First-principles data

A (111)-oriented surface of Ru (ruthenium) in Fm-3m (15.2 Å film) was studied in WC+SOC, where its density of states within about 0.2 eV of the Fermi level equals 1.219 states/eV per atom.

A sheet of B2CTe in R3m (4 layers) was studied in DFT (LDA), where its density of states within about 0.2 eV of the Fermi level equals 0.237 states/eV per atom.

Within r2SCAN+SOC, the (001) surface of Pt in Fm-3m (9.9 Å film) is found to have a density of states within about 0.2 eV of the Fermi level of 1.577 states/eV per atom.

LiZn in Pm-3m was studied in PBE+D3, where its density of states within about 0.2 eV of the Fermi level equals 0.300 states/eV per atom and its mean Fermi velocity equals 10.60 10⁵ m/s.

Within DFT-PBEsol, α-iron(111) (6.4 Å film) is found to have a density of states within about 0.2 eV of the Fermi level of 1.199 states/eV per atom, a spin polarisation near the Fermi level of 13.91 % and a largest spin moment on one atom of 2.793 μB.

Within DFT-PBEsol, a thin (110)-oriented layer of CoFe (about 10 Å thick, with Al for the outermost Fe) is found to have a density of states within about 0.2 eV of the Fermi level of 0.581 states/eV per atom, a spin polarisation near the Fermi level of -28.02 % and a largest spin moment on one atom of 2.730 μB.

Within DFT-r2SCAN, MoNbW(11-20) in P3m1 (9.0 Å film) is found to have a density of states within about 0.2 eV of the Fermi level of 0.641 states/eV per atom.

Within r2SCAN+rVV10, orthorhombic platinum silicide(010) (3.6 Å film) is found to have a density of states within about 0.2 eV of the Fermi level of 0.573 states/eV per atom.